Compound  Symmetry  System  Functional  Remark  Result
the gas-phase reaction MoEt6 + NH3 → MoEt5(NH2) + C2H6  -  -  transition-state theory on ωB97M(2)//PBE0-D3(BJ)  not checked against measurements; the barrier from the reactants' complex may be much higher  log10(k_obs/s⁻¹) under pseudo-first-order conditions, 100 Pa co-reactant, 200 °C -8.6; log10(k_obs/s⁻¹) under pseudo-first-order conditions, 100 Pa co-reactant, 300 °C -6.6; log10(k_obs/s⁻¹) under pseudo-first-order conditions, 100 Pa co-reactant, 400 °C -5.2
In-Zn-O in the amorphous phase (In:Zn at. ratio 2:1)  -  O atom (neighbours Zn at 1.93 Å (which has 4 O), Zn at 2.01 Å (4 O), In at 2.19 Å (6 O), In at 2.34 Å (6 O); 2.45 Å from the defect) at interstitial H (charge 0; as H on metal; nearest metals Zn at 1.7 Å, Zn at 2.4 Å, In at 2.8 Å, In at 3.1 Å and Zn at 3.2 Å)  r²SCAN  a learned potential made the glass; the structure isn't a minimum in HSE06; this form is never the stable one in HSE06  A_iso(¹⁷O) -37.2 MHz; ¹⁷O hyperfine principal value (smallest in magnitude) -23.5 MHz; intermediate-magnitude principal value of the ¹⁷O hyperfine tensor -23.8 MHz; principal ¹⁷O hyperfine coupling constant of largest magnitude -64.3 MHz
PdSi (palladium monosilicide)  Pnma  O at an interstitial site (O_i)  PBEsol  not checked against measurements  ΔE_f relative to the most stable O site (Pd-rich limit set by E_f = 0 for a native defect) 0.64 eV; ΔE_f relative to the most stable O site (Si-rich limit set by E_f = 0 for a native defect) 2.01 eV; formation energy above that of the most favorable O site, for chemical potentials at the middle of their allowed range 1.21 eV
bare a-InGaZnO4  -  F atom (bonded to W, and to Zn of the surface) of intact adsorbed WF6, adsorption density 0.86 nm⁻²  PBEsol ΔSCF on r2SCAN+rVV10 geometries  not checked against measurements; one small patch, and a learned potential made the glass; partly dissociated, with a bond stretched by over 18%; a bond of the surface opens  F 1s core-level shift with respect to W-bound F in gaseous WF6 -2.17 eV
clean m-ZrO2(-111)  -  ligand transfer O* + Hacnac → O-H* + acnac* (acnac = 4-iminopent-2-en-2-olate), which hands acnac to a top Zr atom (originally bonded to 6 O), 1.33 nm² supercell  ωB97M-V//r2SCAN+rVV10  not checked against measurements; the barrier may be largely the molecule's release from another site  ΔE‡ relative to the adsorbed state 0.49 eV; transition-state energy relative to the separated reactants -1.71 eV; E_b,rev 0.60 eV
gaseous NbO2(OH)  -  name: hydroxodioxoniobium  ωB97M-V//ωB97X-D3(BJ)  -  ΔE_relax (cation, neutral geometry → cation geometry) -0.49 eV; anion relaxation energy (E_relaxed − E_neutral geometry) -0.15 eV
elementary step HCOO* + * → CO2* + H* on Ir(111)  -  -  r2SCAN+rVV10//rev-vdW-DF2  not checked against measurements  reaction energy with each species adsorbed separately 0.31 eV
amorphous In-Ga-Zn oxide (In:Ga:Zn = 1:4:1)  -  Ga atom (neighbours O at 1.86, 1.87 and 1.88 Å; H at 1.62 Å; nearest metal Ga at 3.01 Å; 1.62 Å from the defect) at an O vacancy holding one H (charge -1; as H on metal; the missing O was bonded to 3 Ga; nearest metals Ga at 1.8 Å, Ga at 2.2 Å, Ga at 2.4 Å, Ga at 2.8 Å and Zn at 3.2 Å)  r2SCAN ΔSCF  not checked against measurements; a learned potential made the glass; it may ionize in a larger cell; metals trap two of the electrons, and in HSE06 such forms are almost never as stable as charge +1; without the cell's charged background, about 0.2 eV higher per unit of positive charge  Ga 2p chemical shift in binding energy, referenced to the average of all Ga sites in the defect-free film -0.10 eV
Ru on Ni's site in amorphous Ni55W45  -  mean over sites  r²SCAN  this method missed its lab check; a learned potential made the glass; only 2 sites gave a value; sites were chosen for an easy hop of the host's atom  vacancy-assisted diffusion activation energy measured from the Ni self-diffusion value (difference of migration barriers, less the binding to the vacancy) -0.04 eV
cleavage of the GeH2–O bond in gas-phase Ge(O)H2  -  -  PBE0-D3(BJ)//ωB97X-D3(BJ)  not checked against measurements  BDE(0 K) 4.44 eV
gas-phase fragmentation of C2H3Cl⁺ to Cl⁺ and neutral C2H3  -  parent molecule: chloroethylene  ωB97M-V//ωB97X-D3(BJ)  not checked against measurements  dissociation energy at 0 K 7.31 eV
polar o-phase (Pca21) HfO2 (001) film with 4 layers of metal ions and vacuum on both sides  -  c-axis polarization, per 26 Å² cell: 1 extra OH⁻ on the positive side, 1 extra H⁺ on the negative side  one-shot HSE06 on r2SCAN+rVV10 orbitals and geometries  not checked against measurements; rough, as the bare film leaves this phase  ΔE_rxn per pair of charges added to the faces (clean-slab reference, H2O consumed, exothermic if negative) -0.567 eV
dissociative ionization of gaseous Fe(CO)3(N2) by electron impact to give Fe(CO)2(N2) + CO⁺ + 2 e⁻  -  -  PBE0-D3(BJ)//ωB97X-D3(BJ)  not checked against measurements; the double hybrid and the other functionals disagree; a ground state's spin is unsure  thermochemical onset at 0 K 15.39 eV
reaction Ni(tmeda)(CH3)Cl* → Ni(tmeda)Cl* + CH3* on Al/Ni-terminated NiAl(110)  -  tmeda: tetramethylethylenediamine  rev-vdW-DF2  the saddle has no imaginary mode on a rigid slab  stretched Ni-C bond length in the TS geometry (bond breaking) 2.25 angstrom; net atomic Bader charges summed over the adsorbate in the transition state -1.49 e; ZPE correction to E_a,fwd -0.07 eV
2H-molybdenum diselenide  -  P-on-Mo substitution (P_Mo)  HSE06  a charge may not be stable; this method missed its lab check on levels  ZPL energy for electron capture by the 0 charge state 0.95 eV; Franck-Condon shift d_FC for capture of an electron by a center of charge 0 0.05 eV; free-to-bound emission peak (radiative electron capture, initial q = 0) 0.90 eV; FWHM at 300 K of the luminescence from electron capture by a centre of charge 0 0.12 eV
amorphous InGaZnO_x (In/Ga/Zn molar ratio 4/1/1)  -  O atom (bonded to 3 In; 3.08 Å from the defect) at interstitial H (charge +1; as a hydroxyl; nearest metals In at 2.7 Å, In at 2.8 Å, In at 2.9 Å, In at 3.0 Å and In at 3.1 Å)  LAK on r2SCAN geometries  such values missed their lab check; a learned potential made the glass; includes a lasting rearrangement of the glass  ¹⁷O quadrupolar coupling constant C_Q 4.40 MHz